DFT results

NbW (space group R-3m); TPSS (remark: doubtful: it includes the strain energy of another functional's geometry); ΔH$_{f}$ 0.5 eV atom⁻¹
TaVO$_{4}$ (space group I$\bar{4}$m2), (110) plane strained biaxially by -3%; DFT-PBE; calculated E$_{gap}$ 0.0 eV